Task: estimate the PBE0-D3(BJ)//ωB97X-D3(BJ) result for the gas-phase dissociation nPrCOOH → CH3CH2CH2CO + OH (parent molecule: butyric acid) (remark: not checked against measurements).
Answer: BDE at 0 K 4.59 eV

Q: What does PBE0-D3(BJ)//ωB97X-D3(BJ) give for the gas-phase dissociation AuCl(PMe3) → AuCl + PMe3 (remark: not checked against measurements)?
A: The BDE at 0 K is 3.18 eV.

Task: estimate the r2SCAN-D4//ωB97X-D3(BJ) result for the removal of NH3 from gaseous W(CO)4(NH3) to leave W(CO)4 (remark: not checked against measurements).
Answer: BDE at 0 K 1.55 eV

Task: estimate the PBE0-D3(BJ)//ωB97X-D3(BJ) result for the gas-phase dissociation GeCl3(OMe) → GeCl3 + OCH3 (remark: not checked against measurements).
Answer: BDE at 0 K 3.40 eV

Task: estimate the PBE0-D3(BJ)//ωB97X-D3(BJ) result for the removal of CO from gaseous W(CO)2(N2) to leave W(CO)(N2) (remark: not checked against measurements; a ground state's spin is unsure).
Answer: BDE at 0 K 2.83 eV

Q: What does r2SCAN-D4//ωB97X-D3(BJ) give for the gas-phase dissociation Zr(NMe2)(OH)3 → Zr(OH)3 + NMe2 (remark: not checked against measurements)?
A: The BDE at 0 K is 3.46 eV.

Task: estimate the r2SCAN-D4//ωB97X-D3(BJ) result for the gas-phase dissociation MoCl5(NHtBu) → MoCl4(NHtBu) + Cl (remark: not checked against measurements; the neutral has a lower form).
Answer: BDE at 0 K 1.53 eV

Q: What does B2GP-PLYP-D3(BJ)//ωB97X-D3(BJ) give for the gas-phase dissociation BMe(NEt2) → BMe + NEt2 (remark: not checked against measurements)?
A: The BDE at 0 K is 4.19 eV.

Q: What does PBE0-D3(BJ)//ωB97X-D3(BJ) give for the gas-phase dissociation Mo(MeCp)(CO) → Mo(MeCp) + CO (remark: not checked against measurements; a ground state's spin is unsure)?
A: The BDE at 0 K is 2.43 eV.

Q: What does PBE0-D3(BJ)//ωB97X-D3(BJ) give for the gas-phase dissociation MnBr(CO)5 → MnBr(CO)4 + CO (remark: not checked against measurements)?
A: The BDE at 0 K is 1.28 eV.

Q: What does B2GP-PLYP-D3(BJ)//ωB97X-D3(BJ) give for gas-phase ICN fragmenting into CN and atomic iodine (parent molecule: cyanogen iodide) (remark: not checked against measurements)?
A: The BDE at 0 K is 3.45 eV.

Q: What does B2GP-PLYP-D3(BJ)//ωB97X-D3(BJ) give for the gas-phase dissociation SiMe2(NHSiMe3) → SiMe2 + NHSiMe3 (remark: not checked against measurements)?
A: The BDE at 0 K is 3.81 eV.

Task: estimate the r2SCAN-D4//ωB97X-D3(BJ) result for the removal of NCO from gaseous SbH2(NCO) to leave SbH2 (remark: not checked against measurements).
Answer: BDE at 0 K 3.05 eV

Task: estimate the ωB97M-V//ωB97X-D3(BJ) result for gas-phase CoF2Cl fragmenting into CoF2 and atomic chlorine (remark: not checked against measurements).
Answer: BDE at 0 K 1.87 eV

Task: estimate the B2GP-PLYP-D3(BJ)//ωB97X-D3(BJ) result for the gas-phase dissociation Ge(iPr)Cl3 → Ge(iPr)Cl2 + Cl (remark: not checked against measurements).
Answer: BDE at 0 K 4.00 eV

Task: estimate the PBE0-D3(BJ)//ωB97X-D3(BJ) result for the gas-phase dissociation NbOF2 → NbF2 + O (remark: not checked against measurements).
Answer: BDE at 0 K 7.03 eV

Task: estimate the B2GP-PLYP-D3(BJ)//ωB97X-D3(BJ) result for the gas-phase dissociation n-C3F7 → C2F5 + CF2 (parent molecule: heptafluoropropyl radical) (remark: not checked against measurements).
Answer: BDE at 0 K 2.29 eV

Q: What does r2SCAN-D4//ωB97X-D3(BJ) give for the dissociation of gaseous Rh(O2CH) into Rh and O2CH (remark: not checked against measurements; a ground state's spin is unsure; an atom's spin-orbit lowering may be too small)?
A: The BDE at 0 K is 3.49 eV.

Task: estimate the ωB97M-V//ωB97X-D3(BJ) result for the gas-phase dissociation Cu(dmap)2 → Cu(dmap) + dmap (dmap: 1-dimethylamino-2-propoxo) (remark: not checked against measurements).
Answer: BDE at 0 K 3.70 eV

Task: estimate the ωB97M-V//ωB97X-D3(BJ) result for the gas-phase dissociation CMe → C + CH3 (remark: not checked against measurements).
Answer: BDE at 0 K 3.79 eV

Q: What does B2GP-PLYP-D3(BJ)//ωB97X-D3(BJ) give for gas-phase GeClI2 fragmenting into GeI2 and atomic chlorine (remark: not checked against measurements)?
A: The BDE at 0 K is 2.19 eV.

Task: estimate the PBE0-D3(BJ)//ωB97X-D3(BJ) result for the gas-phase dissociation TeH(tBu) → TeH + tBu (remark: not checked against measurements).
Answer: BDE at 0 K 1.90 eV

Task: estimate the B2GP-PLYP-D3(BJ)//ωB97X-D3(BJ) result for gas-phase BCl3(PH3) fragmenting into BCl2(PH3) and atomic chlorine (remark: not checked against measurements).
Answer: BDE at 0 K 4.41 eV

Task: estimate the CCSD(T)//ωB97X-D3(BJ) result for the gas-phase dissociation Ti(vinyl)Cl3 → TiCl3 + C2H3 (remark: not checked against measurements; some of this molecule's thresholds have a large triples correction).
Answer: BDE at 0 K 2.72 eV

Q: What does PBE0-D3(BJ)//ωB97X-D3(BJ) give for the gas-phase dissociation SiMe3(SH) → SiMe3 + SH (remark: not checked against measurements)?
A: The BDE at 0 K is 3.94 eV.

Task: estimate the PBE0-D3(BJ)//ωB97X-D3(BJ) result for gas-phase ZrOCl2 fragmenting into ZrOCl and atomic chlorine (remark: not checked against measurements).
Answer: BDE at 0 K 5.00 eV

Q: What does PBE0-D3(BJ)//ωB97X-D3(BJ) give for the gas-phase dissociation AlCpH2 → AlCpH + H (remark: not checked against measurements)?
A: The BDE at 0 K is 3.15 eV.

Task: estimate the B2GP-PLYP-D3(BJ)//ωB97X-D3(BJ) result for the gas-phase dissociation CoCl2(OMe2) → CoCl2 + Me2O (remark: not checked against measurements).
Answer: BDE at 0 K 0.94 eV

Q: What does B2GP-PLYP-D3(BJ)//ωB97X-D3(BJ) give for gas-phase RhOBr fragmenting into RhO and atomic bromine (remark: not checked against measurements)?
A: The BDE at 0 K is 2.84 eV.

Task: estimate the PBE0-D3(BJ)//ωB97X-D3(BJ) result for the gas-phase dissociation AlCl2(dmae) → AlCl(dmae) + Cl (dmae: 2-dimethylaminoethoxo) (remark: not checked against measurements).
Answer: BDE at 0 K 5.28 eV

Q: What does B2GP-PLYP-D3(BJ)//ωB97X-D3(BJ) give for the gas-phase dissociation CHBrI → CHI + Br (remark: not checked against measurements; a ground state's spin is unsure)?
A: The BDE at 0 K is 3.11 eV.

Task: estimate the B2GP-PLYP-D3(BJ)//ωB97X-D3(BJ) result for the dissociation of gaseous Fe(CO) into Fe and CO (remark: not checked against measurements; a ground state's spin is unsure; the neutral has a lower form).
Answer: BDE at 0 K 0.31 eV